SrAgGa3 (I4mm, no. 107) was studied in DFT (PBEsol), where its heat of formation equals -0.40 eV atom⁻¹.

Within SG4, SnPtTe4 (Imma, no. 74) is found to have a heat of formation of -0.22 eV atom⁻¹.